DFT results

When ZnIn$_{2}$SnO$_{6}$(111) surface [#73] is calculated with r²SCAN+rVV10, the valence band maximum below the vacuum level is 6.5 eV.

We ran r²SCAN+rVV10 on a (101)-oriented surface of strontianite (strontium carbonate) [#62] and found that its valence band maximum below the vacuum level is 5.5 eV.

We ran DFT-r2SCAN on Zr$_{2}$TiO$_{6}$(11$\bar{3}$) surface [#14] and found that its valence band maximum below the vacuum level is 7.1 eV.

We ran DFT-r2SCAN on Ba$_{3}$Ga$_{2}$N$_{4}$(111) surface [#52] and found that its valence band maximum below the vacuum level is 2.0 eV.

We ran r²SCAN+rVV10 on GaSiS$_{3}$(0001) surface [#162] and found that its valence band maximum below the vacuum level is 6.3 eV.

When CaHoGaO$_{4}$(121) surface [#62] is calculated with DFT-r2SCAN (remark: 4f levels left out), the valence band maximum below the vacuum level is 5.9 eV.

When PtAsS(100) surface [#198] is calculated with DFT-r2SCAN, the valence band maximum below the vacuum level is 5.3 eV.

When the (001) surface of LiSc(CN2)2 [Pbcn] is calculated with r²SCAN+rVV10, the valence band maximum below the vacuum level is 6.2 eV.

When Ag$_{2}$SiTeS$_{2}$(010) surface [#44] is calculated with r²SCAN+rVV10, the valence band maximum below the vacuum level is 5.3 eV.

We ran r²SCAN+rVV10 on the (100) surface of Hg2CdTe2Se [Cmc21] and found that its valence band maximum below the vacuum level is 5.5 eV.

When the (010) surface of Mg3Nb2O8 [C2/m] is calculated with DFT-r2SCAN, the valence band maximum below the vacuum level is 6.6 eV.

We ran DFT-r2SCAN on the (100) surface of CaTi5O11 [P21/c] and found that its valence band maximum below the vacuum level is 7.1 eV.

When the (001) surface of ZnAl(HAsO4)(AsO4)·2H2O [P21] is calculated with r²SCAN+rVV10, the valence band maximum below the vacuum level is 8.4 eV.

When the (001) surface of BaMn(PO4)F2 [P21/c] is calculated with r²SCAN+U, the valence band maximum below the vacuum level is 6.8 eV.

When MgAl$_{2}$Se$_{4}$(0001) surface [#166] is calculated with r²SCAN+rVV10, the valence band maximum below the vacuum level is 5.2 eV.

When the (100) surface of UC5O6N2H2 [C2/c, No. 15] is calculated with r²SCAN+rVV10, the valence band maximum below the vacuum level is 7.7 eV.